DFT results

1. Cl_S in a puckered SnS single layer without substrate: r²SCAN+rVV10 stable charge state at midgap Fermi level 1 e
2. amorphous indium-zinc oxide (1:1 In:Zn), In atom (bonded to 5 O; 3.97 Å from the defect) at an O vacancy holding two H (charge +2; as one H on metal and a hydroxyl; the missing O was bonded to 4 In; nearest metals In at 1.9 Å, In at 2.2 Å, In at 2.3 Å, In at 2.3 Å and Zn at 3.5 Å): HSE06 on r²SCAN geometries (remark: such values missed their lab check, which had only other elements; a learned potential made the glass) ¹¹⁵In quadrupolar coupling constant C_Q 220 MHz
3. gas-phase dissociation MgCp(SMe)⁻ → MgCp + SMe⁻: ωB97M-V//ωB97X-D3(BJ) (remark: not checked against measurements) ΔE_diss(0 K) 1.71 eV
4. the aqueous cleavage of the Ge-O bond of Ge(OH)2F-OSiH3 (a cluster model of SiGe's oxide) by water, 3 further explicit waters, in pure water, associative path: ωB97M-V/SMD//B3LYP-D4 (remark: this method missed its lab check) electronic energy of the pre-reaction complex with respect to the separated reactants -42.9 kJ/mol, Eel(TS1, Ge-O formation) − Eel(separated reactants) -39.8 kJ/mol, ΔEel (separated reactants → INT1 adduct) -59.1 kJ/mol, ΔE(TS2, H transfer) relative to separated reactants -49.7 kJ/mol, relative electronic energy of the second intermediate (adduct, separated reactants set to zero) -50.2 kJ/mol, electronic energy of the third saddle point (H transfer) relative to the separated-reactant limit -35.7 kJ/mol
5. amorphous SiO2 with 4.1 OH groups per square nanometer, reaction OH* + EtSH → SEt* + H2O (surface group's replacement), 1.45 nm² surface cell: transition-state theory on HSE06-D3(BJ)//r²SCAN+rVV10 (remark: not checked against measurements; one patch of a glass that a learned potential made) log₁₀ of the rate of crossing the barrier from the gas, per free site, in s⁻¹, at p = 1 Torr and T = 100 °C -14.3, log₁₀ of the rate of crossing the barrier from the gas, per free site, in s⁻¹, at p = 1 Torr and T = 200 °C -11.2, log₁₀ of the rate of crossing the barrier from the gas, per free site, in s⁻¹, at p = 1 Torr and T = 300 °C -9.2, log₁₀ of the rate of crossing the barrier from the gas, per free site, in s⁻¹, at p = 1 Torr and T = 400 °C -7.8, log10 of the rate constant in s⁻¹ from the adsorbed state at 100 °C -13.5, log10 of the rate constant in s⁻¹ from the adsorbed state at 200 °C -8.2
6. amorphous In-Ga-Zn oxide (In:Ga:Zn = 3:1:1), O atom (bonded to 3 In and 1 Zn; 3.24 Å from the defect) at an O vacancy holding one H (charge +1; as H on metal; the missing O was bonded to 1 In and 3 Zn; nearest metals Zn at 2.0 Å, Zn at 2.1 Å, Zn at 2.4 Å, In at 2.5 Å and In at 3.0 Å): HSE06 on r²SCAN geometries (remark: such values missed their lab check; a learned potential made the glass) NQCC C_Q for ¹⁷O -2.23 MHz
7. IrSi (space group Pnma), randomly distributed Ir vacancies, concentration 6% on the iridium sublattice, 3.0 per 100 sites overall: LDA on PBEsol geometries electronic density of states at the Fermi energy, N(EF) 0.33 states/(eV atom)
8. 4H-SiC(0001) passivated with one OH group per surface silicon, band of the O-H stretch of weakly hydrogen-bonded OH bonded to Si (one mode per cell) at the reacting site after the step O-H* + SiMe3(NMe2) → O-SiMe3* + HNMe2, cell area 1.0 nm²: r²SCAN+rVV10 (remark: an idealized termination; the product may have lower forms) ν̃_harm 3691 1/cm, harmonic freq. (deuterated, H → D) 2686 1/cm
9. a 3-layer stack of WS2 in AbA CaC AbA stacking, sites lettered from the bottom, anions in capitals: LDA (remark: not checked against measurements) perpendicular separation of neighbouring atomic planes across the gap between layers 1 and 2 from the bottom 2.942 Å, perpendicular separation of neighbouring atomic planes across the gap between layers 2 and 3 from the bottom 2.942 Å
10. gadolinium replacing hafnium paired with a vacancy of oxygen at the 180-degree domain wall on (010) in polar orthorhombic (Pca21) HfO2, Pbca-type DW (tetragonal-mode reversal, no polar-layer shift), charge state +1, complex at (0, 0, 0) and (0.25, -0.25, 0.25) of the nonpolar parent, 3-coordinate O site, 53 Å² of DW per complex, DW migration with O crossing the cation plane: HSE06 on r²SCAN+rVV10 geometries (remark: not checked against measurements; uncorrected for its images' field, which can attract the wall) energy barrier for the domain wall to step through the defect in the easier direction 1.042 eV, migration barrier for the domain-wall step through the defect, harder direction 1.151 eV, overall energy barrier for the domain wall to pass the defect, easier direction 1.113 eV, overall DW propagation barrier across the defect site (harder direction) 1.151 eV
11. bare (-111) surface of monoclinic HfO2, C atom (bonded to 3 H and Al, and to Hf of the surface) of intact adsorbed AlMe2Cl, coverage = 0.76/nm2: r²SCAN on r²SCAN+rVV10 geometries C Bader charge (ground state) -0.71 e, Bader atomic charge q(C) in the core-hole final state, hole charge counted -1.37 e, gain in QTAIM electron population of the adsorbate due to the core hole (exaggerates the charge transfer) 0.15
12. Ag2ScAl (space group Fm-3m), (110) top surface, current along [1-10], single crystal with fully diffuse surfaces: r²SCAN + a Boltzmann size-effect model (remark: not checked against measurements; its bulk resistivity comes from a calculation that missed its lab check) 295 K resistivity of a square nanowire, 5 nm × 5 nm cross-section 49.9 μΩ cm, 295 K resistivity of a square nanowire, 10 nm × 10 nm cross-section 32.7 μΩ cm, 295 K resistivity of a square nanowire, 20 nm × 20 nm cross-section 24.4 μΩ cm
13. the reaction MoO2Cl2* → MoOCl2* + O* on Mo(110) precovered with 10.7 NH per nm², 1.12 nm² cell: optB88-vdW//rev-vdW-DF2 (remark: the same calculation in rev-vdW-DF2 missed its lab check on clean surfaces' barriers; the layer rearranges into a higher form than its reference, and a lower one may exist) Ea from the adsorbed reactant 0.94 eV, transition-state energy relative to the gas-phase reactant -1.79 eV, ΔΔE_TS (covered − clean, each vs. gas phase) 2.93 eV
14. the reaction cyclo[C(CHCH)CHCHCHCH]* → cyclo[C(CHC)CHCHCHCH]* + H* on Ru(0001): RPBE//rev-vdW-DF2 Ea from the adsorbed reactant 0.38 eV
15. Si(100)-(2×1), with one H on each dimer atom, after replacing 6.8 H per nm² by Br, reaction H(surface) + HBr(g) → Br(surface) + H2(g), 1.18 nm² cell: r²SCAN+rVV10 (remark: this method missed its lab check on metals) integral reaction energy at this coverage, averaged from zero coverage -0.86 eV, average reaction energy from 5.1 per nm² to this coverage -0.78 eV
16. gaseous CoOF2, name: difluorooxocobalt: CCSD(T)//ωB97X-D3(BJ) (remark: not checked against measurements; a large triples correction; lacks the spin-orbit correction) adiabatic ionization potential 12.28 eV
17. alpha-Al2O3 (space group R-3c), interstitial As, charge +3, no free-carrier scattering, averaged over directions: r²SCAN + T-matrix and Boltzmann transport (remark: this method missed its lab check on dopants that give free carriers; the defect's scattering is probably a little low) lattice thermal conductivity (LTC) with 1 × 10^17 defects/cm^3 at T = 300 K 39.5 W m-1 K-1, lattice thermal conductivity κL (300 K, 1e18 defects/cm³) 39.2 W m-1 K-1, κ_lat(300 K) at a defect concentration of 1×10¹⁹ cm⁻³ 36.7 W m-1 K-1, lattice contribution to the thermal conductivity at 300 K with 1 × 10²⁰ defects per cm³ 25.6 W m-1 K-1, lattice part of the thermal conductivity at 300 K with 1 × 10²¹ defects per cm³ 12.3 W m-1 K-1
18. underdense amorphous InGaZnO4 of density 4.75 g/cm³, In atom (bonded to 5 O at 2.10 to 2.18 Å), no defects, quench #6: r2SCAN (remark: such values missed their lab check, which had only other elements; a learned potential made the glass) ¹¹⁵In quadrupolar coupling constant C_Q 243 MHz, asymmetry parameter η of the electric field gradient tensor 0.53
19. TS3 for Si–O bond cleavage in Si(OH)F2-OSiH3 (SiO2 cluster model) by aqueous HF2⁻, 4 further explicit waters, etchant at 1 mol/L, associative path; at this point: H transfer: ωB97M-V/SMD//B3LYP-D4 WBI of the Si–O bond to the leaving group 0.42, IAO net charge q(Si) of the central atom 1.96 e, leaving O atom charge (IAO) -0.91 e
20. the gas-phase dissociative ionization e⁻ + [AlMe2(OiPr)]2 → AlMe2(OiPr)⁺ + AlMe2(OiPr) + 2 e⁻: PBE0-D3(BJ)//ωB97X-D3(BJ) (remark: not checked against measurements) thermodynamic threshold energy at 0 K 11.36 eV
21. W (space group Im-3m), Os substituting for W at the unstable stacking fault for 1/2[11-1] slip on (112): r2SCAN (remark: not checked against measurements) segregation energy at the site closest to the fault plane (negative = bound) -0.883 eV
22. YAG (Y3Al5O12) (space group Ia-3d), point defect La_Al, 16a site, CN = 6 (O), d_avg = 1.92 Å: r²SCAN with HSE06 band edges + a polaron self-interaction correction (remark: such peaks were too low in GaN) peak emission energy Eem for electron capture at charge +1 (if radiative) 3.86 eV
23. gas-phase dissociative ionization e⁻ + InBr3(NHMe2) → InBr3⁺ + HNMe2 + 2 e⁻: ωB97M-V//ωB97X-D3(BJ) (remark: not checked against measurements) thermodynamic threshold energy at 0 K 11.62 eV
24. AlMe2Cl adsorbed on the bare TaC(100) surface, molecularly adsorbed at 0.78 per nm²: rev-vdW-DF2 minimum Cl-Ta distance between adsorbate Cl and surface Ta 2.66 Å
25. amorphous indium-zinc oxide (1:3 In:Zn), Zn atom (bonded to 4 O; 2.73 Å from the defect) at interstitial H (charge +1; as a hydroxyl; nearest metals Zn at 2.3 Å, Zn at 2.3 Å, Zn at 2.5 Å, Zn at 2.5 Å and In at 2.6 Å): HSE06 on r²SCAN geometries (remark: such values missed their lab check; a learned potential made the glass; the sign means little, as η is near 1) C_Q (e²qQ/h) of ⁶⁷Zn -11.2 MHz
26. Cu (space group Fm-3m), (111) cleavage through a layer of interstitial B, B areal density 4.52 nm⁻², i.e. 1 per 4 in-plane primitive cells, uncharged cell, interlayer spacing 2.06 Å at the cut: RPBE on rescaled r²SCAN geometries (remark: not checked against measurements) change in relaxed cleavage energy per boron atom (energy of segregation from the crystal to the cleaved surface, negative means embrittlement) -0.15 eV, relative change in relaxed cleavage energy compared with the pristine crystal -4.6 %, relaxed W_sep (total for the two surfaces) 2.12 J/m²
27. gaseous WO2(NH2)2⁻, doublet, anion of: diamidodioxotungsten: ωB97X-D3(BJ) Hirshfeld charge q(W) 0.52 e, Hirshfeld charge per O atom -0.50 e, charge on each amido ligand (Hirshfeld) -0.26 e, Hirshfeld spin density on W 0.82, Hirshfeld ρs per O atom 0.02, Hirshfeld spin population ρs of each NH₂ ligand 0.07
28. neon–gold neutral-atom pair in isolation, lowest state found, referenced to the free atoms: scalar-relativistic Hartree-Fock (remark: not checked against measurements) potential energy of interaction with the atoms 0.6 Å apart 660.9 eV, potential energy of interaction with the atoms 0.7 Å apart 387.0 eV, potential energy of interaction with the atoms 0.8 Å apart 237.4 eV, potential energy of interaction with the atoms 0.9 Å apart 148.9 eV, potential energy of interaction with the atoms 1 Å apart 94.72 eV, potential energy of interaction with the atoms 1.1 Å apart 60.94 eV
29. P on In's site near the interface of HfO2 on In-terminated InP(001), 3.6 Å into the InP from interface 1, the upper cation-terminated (001) face of InP against HfO2, at a site bonded to 4 P: r2SCAN (remark: one site in one model; a metastable level in HSE06; includes a wider rearrangement of the stack; its depth differs with its charge; the same calculation in HSE06 missed its lab check) ε(+1/0) − E_VBM, InP 0.61 eV
30. gas-phase reaction InMe2Cl + H2O → InMeCl(OH) + CH4: ωB97M(2)//PBE0-D3(BJ) (remark: not checked against measurements) ΔH_rxn at 298 K -53.7 kJ/mol
31. IrAl (space group Pm-3m), interstitial F, under 1 bar each of HF and H2, if no compound forms: r²SCAN+rVV10 on rescaled r²SCAN geometries (remark: not checked against measurements; the real crystal is probably full of vacancies, unlike this ideal one) log10 of the equilibrium concentration of dissolved F in atoms per host atom at 100 °C -67.5, log10 of the equilibrium concentration of dissolved F in atoms per host atom at 400 °C -39.2, log10 of the equilibrium concentration of dissolved F in atoms per host atom at 800 °C -26.0
32. tetragonal P42/nmc ZrO2 with Y substituting 6.25% of the cation sites and charge-compensating vacancies on 1.56% of the O sites, polar-phase (111) in-plane lattice, ε∥ = 0%, this phase in its lowest-energy epitaxial orientation, single quasirandom Zr30Y2O63 supercell: PBEsol (remark: the same calculation in r2SCAN+rVV10 missed its lab check) average low-frequency dielectric constant at constant strain 42.9, strain-clamped static relative permittivity normal to the film, c axis at about 55° to the normal 41.2, minimum principal value of the static relative permittivity tensor at fixed strain 22.1, middle principal static relative permittivity at fixed strain 52.9, largest principal low-frequency dielectric constant, clamped (fixed strain) 53.8